Simulation summary

Li4PbTiO6 in C2 / r²SCAN with spin–orbit coupling / VB spin splitting: 21 meV / CB spin splitting: 0.00 meV
TlPb2TaO6 in C2/m / r²SCAN with spin–orbit coupling / VB spin splitting: 0.00 meV / k-linear spin-splitting coefficient of the valence band: 0.00 eV Å / CB spin splitting: 0.00 meV / k-linear conduction-band spin-splitting coefficient: 0.00 eV Å
GeO2 in I4/m / r²SCAN with spin–orbit coupling / VB spin splitting: 0.00 meV / k-linear spin-splitting coefficient of the valence band: 0.00 eV Å / CB spin splitting: 0.00 meV / k-linear conduction-band spin-splitting coefficient: 0.00 eV Å
Sr6P3N in R-3 / r²SCAN with spin–orbit coupling / VB spin splitting: 0.00 meV / k-linear spin-splitting coefficient of the valence band: 0.00 eV Å / CB spin splitting: 0.00 meV / k-linear conduction-band spin-splitting coefficient: 0.00 eV Å